Computed values

K₆MgTe₄ in P6₃mc / r²SCAN+rVV10 / bulk modulus 17 GPa
Sr₂CuTeO₆ (strontium copper tellurate) in I4/mmm / HSE06 hybrid DFT / net magnetic moment 0.00 μB/atom
LiO₈Ta₃(010) surface in C2/c / r2SCAN meta-GGA / surface energy 1.21 J/m2
Os₂Si₃ (osmium sesquisilicide) in P4̄c2 / HSE06 hybrid DFT / calculated least direct gap 1.35 eV / density 11.14 g/cm³ / energy above competing phases 34 meV/atom; vs measured: Os2Si3 (orthorhombic, Pbcn): band gap 2.3 eV, density 11.15 g/cm³ (X-ray density)
Cu₃Ga₂Sc in P6/mmm / r2SCAN meta-GGA / density 7.01 g/cm³ / energy above competing phases 84 meV/atom / cohesive energy 3.83 eV/atom / states at Fermi level 0.37 per eV per atom
K6Na2MnMo6O24·12H2O in R-3m / r²SCAN+U+rVV10 / volume 11.6 Å³/atom
MnOs(001) surface in Pmma / r2SCAN meta-GGA / surface energy 2.43 J/m2
CsSbSe₂ in P2₁/c / r2SCAN meta-GGA / net magnetic moment 0.00 μB/atom
Ca₂PtSi₂ in C2/m / r2SCAN meta-GGA / density 5.32 g/cm³ / energy above competing phases 33 meV/atom / cohesive energy 4.69 eV/atom / states at Fermi level 0.34 per eV per atom
Ta6AlSb in Pm-3, (210) surface / DFT (PBEsol) / surface energy 2.37 J/m2
As₄K₇Ta in Pmn2₁ / r2SCAN meta-GGA / density 3.22 g/cm³ / energy above competing phases -34 meV/atom / cohesive energy 2.75 eV/atom
CrF₃ (chromium(III) fluoride) in R3̄c / r²SCAN+DMFT at 600 K / mean lasting moment of the Cr atoms by DMFT 2.94 μB
CaTiAs2 in R-3m / the relaxation of a second structure type (r²SCAN) / calculated change of the functional's gap to the chalcopyrite form 0.62 eV / change of volume to the chalcopyrite form 22.6 %
P₃Ti₅(0001) surface in P6₃/mcm / r2SCAN meta-GGA / work function 3.29 eV
As₂Au₃Cs₂Rb in R3̄m / r²SCAN+rVV10 / net magnetic moment 0.00 μB/atom
C15 Laves phase CeRh₂ / r2SCAN meta-GGA / density 10.64 g/cm³ / cohesive energy 5.70 eV/atom / states at Fermi level 1.236 per eV per atom